{"compound": "nickel(II) oxide", "system": "isolated sheet, -2% biaxial strain in its plane", "method": "PET-OMat-S (machine-learned potential)", "strain energy per atom [meV per atom]": 14.36, "avg. in-plane σ2D (tension > 0) [N/m]": -3.137}
{"compound": "HfTaWC", "space_group": "P-6m2", "method": "MACE-MPA-0 (machine-learned potential)", "frequency of the lowest Γ-point optical mode (negative values denote imaginary frequencies) [cm-1]": 19.86}
{"compound": "Ru4NbTaTi2", "space_group": "P4/mmm, tetragonal", "system": "+2% uniaxial strain along [110], other dimensions held", "method": "r2SCAN", "mean distance to the closest neighbouring atom [angstrom]": 2.714, "shortest Ti nearest-neighbour distance [angstrom]": 2.711, "distance from Ti to its farthest first-shell neighbor [angstrom]": 2.724}
{"compound": "BaCdAs2O7", "space_group": "P-1", "system": "-1.5% biaxial strain in the (001) plane", "method": "CHGNet 0.3.0 (machine-learned potential)", "mean atomic volume [A^3/atom]": 15.3}
{"compound": "ordered TiSe1.5Te0.5", "space_group": "P3m1, trigonal", "system": "+1% biaxial strain in the (0001) plane, other dimensions held", "method": "LDA", "electronic density of states at the Fermi level N(EF) [states/eV per atom]": 0.470, "strain energy per atom [meV per atom]": 1.744, "mean in-plane stress σ∥ (positive = tensile) [GPa]": 1.357}
{"compound": "InGaN2", "space_group": "P-4m2", "method": "LDA", "elastic Debye temperature θD [K]": 476.9}
{"compound": "AgZr2C", "space_group": "P63/mmc, hexagonal", "method": "PET-OMat-S (machine-learned potential)", "remark": "without LO-TO splitting", "highest-frequency Γ mode without LO–TO splitting [cm-1]": 535}
{"compound": "Ti2ZrHfN4", "space_group": "Cmmm, orthorhombic", "system": "+3% biaxial strain in the (001) plane", "method": "PBEsol", "density of states within about 0.2 eV of the Fermi energy [states/eV per atom]": 0.454}
{"compound": "tetragonal tungsten(VI) oxide", "space_group": "P4/nmm, tetragonal", "system": "+1.6% biaxial strain in the (001) plane, other dimensions held", "method": "LDA", "mean distance to the closest neighbouring atom [angstrom]": 1.847, "shortest W nearest-neighbour distance [angstrom]": 1.779, "distance from W to its farthest first-shell neighbor [angstrom]": 2.097}
{"compound": "CuPtMn", "space_group": "P3m1, trigonal", "method": "PET-OMat-S (machine-learned potential)", "remark": "not the ground state", "elastic stiffness constant C44 [GPa]": 49.23, "Poisson's ratio νH in the Hill approximation": 0.328, "speed of sound (longitudinal, polycrystalline) [km/s]": 4.033, "polycrystalline transverse sound velocity [km/s]": 2.040, "elastic Debye temperature θD [K]": 281.9}
{"compound": "Ir2CoSi6", "space_group": "Immm, orthorhombic", "method": "PBE", "mean atomic volume [A^3/atom]": 14.7}
{"compound": "AlGa2InO6", "space_group": "Cm, monoclinic", "system": "-2% uniaxial strain along [001]", "method": "PBE", "mean atomic volume [A^3/atom]": 11.4}